Calculated properties

- beta-Si3N4 (P63/m), Au on Si's site, net spin 1 μB at charge -2 and 0 μB at charge -3: DD-r2SCAN (-2/-3) triple acceptor level above the valence band 4.01 eV, (-2/-3) triple acceptor level below the conduction band 2.95 eV
- bixbyite In2O3 (Ia-3), Ge on In's site, on the 8a site with 6 O neighbours at a mean 2.18 Å: HSE06 + a hydrogenic model with r2SCAN's band mass (remark: the host's gap may be too narrow; this method missed its lab check) (+1/0) donor level above the valence band 2.58 eV, (+1/0) donor level below the conduction band 0.03 eV
- vacancy of P in free-standing monolayer phosphorene: r2SCAN+rVV10 (remark: depends on the cell's size; the carrier is lower when delocalised; such values missed their lab check) (+1/0) donor level above the valence band -0.43 eV, (+1/0) donor level below the conduction band 1.46 eV, Fermi-level position of the +1/0 charge-state transition, with the vacuum level as zero -5.62 eV
- in-layer sulfur interstitial in freestanding single-layer 2H-WS2 biaxially stretched by 2%: r2SCAN+rVV10 with spin–orbit coupling (remark: the same atoms are lower as another defect; an unsure charge correction; such values missed their lab check) (0/-2) transition level above the valence band 1.95 eV, (0/-2) transition level below the conduction band -0.52 eV, Fermi-level position of the 0/-2 charge-state transition, with the vacuum level as zero -3.84 eV